First-principles data

Ge-III, +1% biaxial strain in (001), no Poisson relaxation by DFT (PBEsol) (remark: doubtful: the gap is so narrow that the bands may be inverted) => harmonic average of the effective mass of holes over crystal directions 0.256 mₑ [expt.: unstrained Ge (Fd-3m): hole mass = 0.36 m_e (300 K, density-of-states)]
monoclinic C13H10N4O5 (C2), (010) biaxial strain, ε = +3% by r²SCAN+D3(BJ) (remark: doubtful) => harmonic average of the effective mass of holes over crystal directions 5.167 mₑ